DFT results

Task: estimate the DFT-r2SCAN result for Mg2InSbSe2 (Imm2).
Answer: magnetic moment 0.00 μB/atom

Task: estimate the DFT-r2SCAN result for Be4Sc2CO2N2 (I4/mmm).
Answer: magnetic moment 0.00 μB/atom

Q: What does DFT-r2SCAN give for BaPd3Au2 (P6/mmm)?
A: The magnetic moment is 0.00 μB/atom.

Q: What does DFT-r2SCAN give for Fe2Co (P-3m1)?
A: The magnetic moment is 2.44 μB/atom.

Task: estimate the r2SCAN+U result for CrIr2V3O12 (Imm2).
Answer: magnetic moment 0.00 μB/atom

Task: estimate the r2SCAN+U result for Ni7O6(SeO4) (R-3m).
Answer: magnetic moment 0.00 μB/atom

Task: estimate the r2SCAN+D4 result for rhombohedral bismuth triiodide.
Answer: magnetic moment 0.00 μB/atom

Q: What does r2SCAN+rVV10 give for Ta3N4 (I-4m2)?
A: The magnetic moment is 0.00 μB/atom.

Q: What does DFT-r2SCAN give for Cs8Te (I4/m)?
A: The magnetic moment is 0.00 μB/atom.

Task: estimate the DFT-r2SCAN result for DyNbO4 (I41/a) (remark: 4f moments left out).
Answer: magnetic moment 0.00 μB/atom

Task: estimate the r2SCAN+rVV10 result for ZnB4N4 (P-6m2).
Answer: magnetic moment 0.00 μB/atom

Q: What does DFT-PBEsol give for Li2In3Ge3 (I-4m2)?
A: The magnetic moment is 0.00 μB/atom.

Q: What does DFT-HSE06 give for TiSi39C40 (Cm)?
A: The magnetic moment is 0.00 μB/atom.

Task: estimate the HSE06+D3 result for LiAgAl2S4 (I-4).
Answer: magnetic moment 0.00 μB/atom

Task: estimate the DFT-PBEsol result for Hf2ZnSi2As2 (P-4m2).
Answer: magnetic moment 0.00 μB/atom

Q: What does DFT-r2SCAN give for LiMgGa (Pnma)?
A: The magnetic moment is 0.00 μB/atom.